Computed values

1. Ta2Re3 (R-3m): PBE+rVV10L ΔHf -0.18 eV/atom
2. Mg₄AgAu₃Sb₄ (No. 215): PET-OMAD-S (machine-learned potential) ΔHf -0.39 eV/atom
3. zircon lutetium orthovanadate: LDA ΔHf -3.31 eV/atom
4. TaRuN (No. 129): PET-OMat-S (machine-learned potential) ΔHf -0.64 eV/atom
5. LaMg2Ge2 (P-3m1): r2SCAN ΔHf -0.57 eV/atom
6. NbWCo₆ (No. 187): PBE ΔHf -0.12 eV/atom
7. LaPd₂ (No. 191): PBE ΔHf -0.72 eV/atom
8. TiRuCN (No. 156): WC ΔHf -0.43 eV/atom
9. Hf₂TaWN₂ (No. 99): PET-OMat-S (machine-learned potential) ΔHf -0.48 eV/atom
10. Al3P2As (P3m1): PBEsol ΔHf -0.52 eV/atom
11. LaRu2Si2 (I4/mmm): LAK (remark: doubtful: it includes the strain energy of another functional's geometry) ΔHf -0.91 eV/atom
12. TiHfCP (No. 123): SevenNet-0 (machine-learned potential) ΔHf -0.77 eV/atom
13. NaCl-type barium telluride: PBE+D3(BJ) ΔHf -1.79 eV/atom [measured: formation enthalpy -266 kJ/mol (NaCl type (B1), 298 K)]
14. ordered InSb₀.₇₅As₀.₂₅ (No. 215): PET-OMAD-S (machine-learned potential) ΔHf -0.09 eV/atom
15. SrAlGeH (No. 156): r2SCAN+rVV10 (remark: doubtful: it includes the strain energy of another functional's geometry) ΔHf -0.63 eV/atom
16. ordered RbI₀.₂₅Cl₀.₇₅ (No. 221): PBEsol ΔHf -1.85 eV/atom
17. ordered Si₀.₅Ge₀.₅ (No. 51): PBEsol ΔHf 0.01 eV/atom
18. LiCd₂P₂ (No. 139): PBEsol ΔHf -0.02 eV/atom
19. NaNGeO (No. 160): LAK ΔHf -0.29 eV/atom
20. WVC₂ (No. 25): revPBE (remark: doubtful: it includes the strain energy of another functional's geometry) ΔHf -0.12 eV/atom
21. SrMg₂Si₂ (No. 164): r2SCAN ΔHf -0.10 eV/atom
22. ZrTa₂C₃ (No. 164): LAK ΔHf -0.81 eV/atom
23. Sn2ZnO3 (P-3m1): SevenNet-l3i5 (machine-learned potential) ΔHf -0.91 eV/atom
24. ZnTe (zinc telluride) (No. 160): PET-OMAD-S (machine-learned potential) ΔHf -0.40 eV/atom [measured: ZnTe (zincblende, F-43m): formation enthalpy -120.5 kJ/mol (298 K)]